compound	method	remark	formation energy E_f with respect to gaseous CH4, H2O and H2 [eV]
CHCHCCO adsorbate on Ru(10-15)	optB88-vdW//rev-vdW-DF2	the same calculation in rev-vdW-DF2 missed its lab check	3.82